Within PBEsol on r²SCAN+rVV10 geometries, a freestanding (001)-oriented antipolar Pbca HfO2 thin film with a thickness of 4 cation layers (indexed on a 10.0 × 5.2 × 5.0 Å cell, bare) (remark: not checked against measurements) is found to have a surface energy (mean of both faces) of 1.8 J/m2, an energy relative to the bulk monoclinic (P21/c) phase of 764.1 meV per cation, an energy of the crystal that it was cut from relative to the bulk monoclinic (P21/c) phase of 42.3 meV per cation and a magnitude of the difference between its faces' vacuum levels of 0.00 eV.
Within one-shot HSE06 on r²SCAN+rVV10 orbitals and geometries, a slab model of the monoclinic ZrO2 (110) surface (P21/c, free-standing, 10 cation layers) (bare) (remark: not checked against measurements) is found to have a surface energy (mean of both faces) of 1.4 J/m2 and an energy relative to the bulk monoclinic (P21/c) phase of 330.7 meV per cation.